Computed values

Within HSE06, Cd replacing Cu (Cd_Cu) in stannite-type Cu₂HgSiTe₄ (1 out of 8) is found to have a computed widest gap near the Fermi level of 0.662 eV and a computed gap between filled and empty levels of 0.000 eV.
Gd replacing La (Gd_La) in BaLaAlS₄ in P2₁/m, no. 11 (1 out of 4) was studied in HISS, where its computed widest gap near the Fermi level equals 3.051 eV, its computed gap between filled and empty levels equals 3.051 eV, its net spin moment of the cell equals 7 μB and its largest spin moment on one atom equals 7.021 μB.
A neutral Sb-on-P antisite defect (Sb_P) (site 1 of 3) in In₄P₃Sb in P1, no. 1 (supercell of 32 atoms) was studied in r²SCAN+rVV10, where its computed widest gap near the Fermi level equals 0.305 eV and its computed gap between filled and empty levels equals 0.305 eV.
Within B3LYP, Cu₂Ti₃O₈ in C2/m, no. 12 (remark: not the ground state) is found to have a computed widest gap near the Fermi level of 3.070 eV, a computed gap between filled and empty levels of 3.070 eV and a largest spin moment on one atom of 0.735 μB.